DFT results

the transition state of the gas-phase ligand exchange MoOF4 + BCl3 → MoOClF3 + BCl2F, singlet path, step 2 of 2
functional: ωB97X-D3(BJ)
separation of the boron and fluorine atoms between which the reaction forms a bond: 1.39 Å
Mayer bond order of the B–F bond formed in the reaction: 0.90